Calculated properties

free-standing (111) slab of polar orthorhombic (Pca21) ZrO2 with 5 cation layers, polar axis c, at +1.5% biaxial strain, with 1 × (OH⁻ added on the positive face and H⁺ added on the negative face) per 47 Å² cell
functional: r2SCAN+rVV10
remark: not checked against measurements
mean metal–ligand bond distance ⟨d⟩ in metal layer 1 numbered from the positive polar face: 2.148 Å
mean metal–ligand bond distance ⟨d⟩ in metal layer 2 numbered from the positive polar face: 2.154 Å
mean metal–ligand bond distance ⟨d⟩ in metal layer 3 numbered from the positive polar face: 2.157 Å
mean metal–ligand bond distance ⟨d⟩ in metal layer 4 numbered from the positive polar face: 2.155 Å
mean metal–ligand bond distance ⟨d⟩ in metal layer 5 numbered from the positive polar face: 2.131 Å